[r2SCAN+rVV10] free-standing HfO2 slab (parent phase: polar orthorhombic Pca21, orientation: (100), cation layers: 6), c as the polar axis, adsorbate-free 1×2 supercell of area 51 Å² containing 2 Y_Hf and 1 V_O, dopants in the first cation layer from the surface (remark: this method missed its lab check; the doped film is only metastable; the doped film is only metastable with the dopants in the middle): Y segregation energy relative to the slab centre (negative if favourable) = -0.665 eV per Y